First-principles data

When AlB3As4 (P-43m) is calculated with GFN1-xTB (tight binding) (remark: without LO-TO splitting), the highest optical phonon frequency at Γ is 616 cm^-1.
In the lab, unstrained Te (hexagonal, P3121) shows a band gap of 0.33 eV. When trigonal Te ([1-100] axis strained by +2.25%, remaining dimensions unchanged) is calculated with PBEsol+D3(BJ) (remark: doubtful: the gap is so narrow that the bands may be crossed or inverted), the calculated band gap is 0.04 eV.
We ran PET-OMat-S (machine-learned potential) on ScMn2Sb2 (P-3m1) and found that its second-order elastic constant C44 is 11.46 GPa, its isotropic Poisson ratio (VRH) is 0.319, its longitudinal sound velocity vl (polycrystalline) is 3.135 km/s, its polycrystalline transverse sound velocity is 1.615 km/s and its Debye temperature (elastic) is 190.5 K.
When VMoC2 (R-3m) (P = 9 GPa) is calculated with PBEsol, the calculated band gap is 0.00 eV.
When HfCd2 (Fd-3m) is calculated with LDA, the density of states within about 0.2 eV of the Fermi energy is 1.260 states/eV per atom.
We ran optB88-vdW on ZnGeO2 (C2/m) (P = 3 GPa) and found that its V/N is 12.0 Å^3/atom.
We ran MACE-MPA-0 (machine-learned potential) on Hf2ZrTiO8 (Cmmm) and found that its V/N is 12.4 Å^3/atom.
When BAlN2 (P3m1) is calculated with GW (G₀W₀@PBE), the calculated band gap is 5.36 eV.
We ran PBE0@PBE on a freestanding sheet of Pd2TeSeS2 (ε_biax = +2% in plane) (remark: doubtful) and found that its conduction band minimum below the vacuum level is 4.03 eV.
When InGaAl2O6 (Cm) ((010) biaxial strain, ε∥ = +3%, ε⊥ = 0) is calculated with PBEsol, the nearest-neighbor distance averaged over all atoms is 1.878 Å, the minimum first-shell distance around Ga is 1.838 Å and the maximum first-shell bond length around gallium is 1.909 Å.
We ran HSE06 on HfSnS4 (Imma) and found that its calculated band gap is 1.21 eV.
We ran PBE on SnSi3C2Ge2 (Pmm2) (under biaxial strain of -1.2% in the (100) plane) and found that its density of states within about 0.2 eV of the Fermi energy is 0.222 states/eV per atom.
We ran MACE-MPA-0 (machine-learned potential) on Li6O2ClBr (P4/mmm) (under biaxial strain of +2% in the (001) plane) and found that its wavenumber of the lowest-lying optical phonon at the Brillouin zone centre (negative if imaginary) is 85.86 cm^-1.
When AlBAsSb (R3m) is calculated with PBEsol, the calculated Eg^dir is 1.161 eV.
When Cd3Be3SSe5 (P3m1) is calculated with PET-OMAD-S (machine-learned potential), the second-order elastic constant C44 is 18.91 GPa, the isotropic Poisson ratio (VRH) is 0.328, the longitudinal sound velocity vl (polycrystalline) is 4.282 km/s, the polycrystalline transverse sound velocity is 2.168 km/s and the Debye temperature (elastic) is 259.5 K.
When Na2Bi2S3Te (Cm) ([100] axis strained by +1.6%, remaining dimensions unchanged) is calculated with PBE, the calculated band gap is 1.13 eV.
When PdAu (R-3m) (under biaxial strain of +0.5% in the (0001) plane) is calculated with EAM (force field), the strain energy per atom is 0.523 meV atom⁻¹ and the avg. in-plane stress (+ = tension) is 1.053 GPa.
When ZrVC2 (C2/m) is calculated with RPBE (remark: doubtful: it includes the strain energy of another functional's geometry), the enthalpy of formation is -0.58 eV per atom.
When Sb2SSeI2 (Pmn21) (under biaxial strain of -3% in the (001) plane) is calculated with PET-MAD-S 1.6+D3(BJ) (machine-learned potential), the strain energy per atom is 7.273 meV atom⁻¹ and the avg. in-plane stress (+ = tension) is -1.268 GPa.
When TiNbInC (P63mc) is calculated with PBE, the enthalpy of formation is -0.62 eV per atom.
When FeCoB2 (Pmc21) is calculated with r2SCAN, the magnetic moment per atom is 0.30 μB/atom.
We ran PBEsol on TaMoW2 (Pmmm) (on the lattice of TaNbW2) and found that its calculated band gap is 0.00 eV.
We ran r2SCAN on BaSrHf2O6 (R3m) (remark: doubtful) and found that its electron effective mass is 0.49 m0.
We ran MACE-MPA-0 (machine-learned potential) on MnFePt6 (P4/mmm) and found that its V/N is 15.1 Å^3/atom.